Calculated properties

r2SCAN+D3(BJ) run on Hf₂Zr₃Se₄Te₆ (Cm, #8) finished: N(E) within ~0.4 eV of EF = 0.204 states/eV per atom
PBEsol run on L21 FeCo₂Ge, Mg on the Co site, doped with 6.25% magnesium finished: unit cell dimension a = 5.683 Å, average bond length at the dopant site (8 nearest neighbors) = 2.549 Å, relative change in volume per atom = 1.782 %
PBEsol run on CsRbMnI6 (F-43m) finished: bulk modulus B0 = 13 GPa
MACE-MPA-0 (machine-learned potential) run on Rh₂Ni₂AsP (P4mm, #99), Co on the As site, site fraction 1/4 finished: substitution energy E_sub = 2.02 eV
r2SCAN+SOC run on Ca₂LaY(110) (P4mm, #99), film thickness 10.5 Å finished: work function φ = 2.77 eV
HSEsol run on Mn2ZnGa9 (P1), far pair finished: N(E) within ~0.4 eV of EF = 0.366 states/eV per atom, spin polarization ratio near the Fermi energy = -35.03 %, cell spin magnetic moment = 12.42 Bohr magnetons, maximum spin magnetic moment on a single atom = 3.333 Bohr magnetons
r2SCAN+rVV10 run on TiPd2Zn (I4/mmm), V substituting for Ti, 1 in 8 (remark: doubtful: the average over energy may be far from the value at the Fermi level itself, and can even change the other way) finished: N(E) within ~0.4 eV of EF = 0.501 states/eV per atom
LDA run on Sn₄GeTe₅(110) (I4, #79), film thickness 13.9 Å finished: ionization energy = 4.78 eV